Calculated properties

DFT (PBEsol) predicts that the band of the umbrella of CH3 bonded to Al (2 modes per cell) at the reacting site after the step O-SiMe3* + AlMe3 → O-AlMe2* + SiMe4 (earlier: SiMe3(NMe2) binds at O-H and loses NMe2 as HNMe2) on hydroxylated α-cristobalite SiO$_2$(101) (single silanols, 4.9 OH/nm²) (computational cell 1.6 nm² in area) (remark: such values missed their lab check in r2SCAN+rVV10; the product may have lower forms) has a harmonic band position averaged over modes with intensities as weights of 1153 cm⁻¹.

r2SCAN meta-GGA gives a Zn atom (bonded to 4 O; 3.49 Å from the defect) at interstitial H (charge +1; as a hydroxyl; nearest metals Zn at 2.4 Å, Ga at 2.7 Å, Zn at 2.8 Å, Ga at 2.8 Å and Zn at 2.9 Å) in reduced-density amorphous InGaZnO$_4$ (ρ = 5.53 g cm⁻³) (remark: not checked against measurements; a learned potential made the glass; without the cell's charged background, about 0.2 eV higher per unit of positive charge; with the core hole its sign may differ) an initial-state zinc 1s core-electron binding energy minus its mean value in the film without defects of -0.15 eV and an initial-state contribution to the Zn 1s binding energy shift, referenced to the same atom with no defect present of 0.06 eV.

LAK on r²SCAN geometries predicts that BP (F-43m) with 3.12% of the B atoms replaced by Ge (1.3×10²¹ cm⁻³) (periodic charge-neutral doping, pristine r2SCAN lattice constants, SOC not included) (remark: not checked against measurements) has a Fermi energy above the conduction band edge for jellium doping of the pure host to the same electron density of 0.297 eV.

HSE06 on r²SCAN geometries gives an O atom (bonded to 2 In and 2 Ga at 1.87 to 2.47 Å) in amorphous indium gallium oxide with an atomic In:Ga ratio of 1:1 (defect-free, melt-quenched sample 8) (remark: such values missed their lab check; a learned potential made the glass) a ¹⁷O NMR quadrupolar coupling parameter C_Q of -3.45 MHz.

ωB97X-D3(BJ) predicts that the gas-phase proton-transfer reaction SiH$_3$N(CH$_3$)$_2$ + PH$_3$ → PH$_2$SiH$_3$ + HN(CH$_3$)$_2$ has an entropy of reaction at 298 K and 1 bar of 13.3 J/(mol K) and a zero-point energy difference (products minus reactants) of 8.8 kJ/mol.

binary-encounter-Bethe (BEB) theory on G0W0 levels//ωB97X-D3(BJ) gives gaseous YEt2(NH2) (name: amidodiethylyttrium) (remark: not checked against measurements) a maximum total electron-impact ionization cross section of 21.3 Å² and an energy of the electron-impact ionisation cross-section maximum of 68 eV.

HSE06-D3(BJ)//r²SCAN+rVV10 predicts that the etch reaction SnF4(s) + 2 C2H6(g) → SnF2(C2H5)2(g) + 2 HF(g) of bulk SnF4 (space group I4/mmm) (remark: only r2SCAN+rVV10 has a lab check's verdict) has an overall reaction energy per atom removed of 2.56 eV.

PBEsol + Kubo-Greenwood gives randomly placed Mo atoms on Si sites in MoSi2 (space group I4/mmm) (5.8 per 100 lattice sites, or 9% of the Si sites, begun with parallel moments, atoms at rest, averaged over directions) (remark: the true value may be far higher, owing to localization; the host has few or slow carriers, so it may be off severalfold; run without spin, though such a defect may be magnetic; relaxed without spin) a spin-up residual resistivity (spin parallel to the initial moments) of 790 uOhm cm and a residual resistivity ρ_↓ of the spin channel antiparallel to the initial magnetic moments of 790 uOhm cm.

DFT (PBEsol) gives one adsorbed Hf atom on an Ag(100) substrate (remark: the same calculation in r2SCAN+rVV10 missed its lab check on barriers) a surface migration energy by the hopping mechanism, easiest direction of 0.775 eV and an activation barrier for atomic exchange between the adatom and the surface layer of 0.363 eV.

r2SCAN meta-GGA gives gallium on the arsenic site near the HfO$_2$/GaAs(110) interface (site 3.1 Å inside GaAs from interface 1, where the upper (110) face of GaAs meets HfO$_2$, with 4 Ga nearest neighbours) (remark: one site in one model; one charge is only metastable; the same calculation in HSE06 missed its lab check) an E(+1/0) − E$_V$, with E$_V$ of GaAs of -0.04 eV.

r²SCAN-D4//ωB97X-D3(BJ) gives the capture of a free electron by vapor-phase PH$_2$(NiPr$_2$) with dissociation to PH$_2$⁻ + NiPr$_2$ (remark: not checked against measurements) a thermochemical threshold at 0 K of 1.26 eV.

HSE06 on r²SCAN+rVV10 geometries gives ZnO in the NaCl (B1) structure containing 16.7% lithium and 16.7% yttrium on the metal sites (unstressed, disorder represented by a single Zn$_{32}$Li$_8$Y$_8$O$_{48}$ quasirandom cell) (remark: not checked against measurements) a valence band offset relative to the wurtzite phase (anion-aligned) of 0.00 eV and a lowest unoccupied level relative to that of the wurtzite phase, aligned at the anions of 0.43 eV.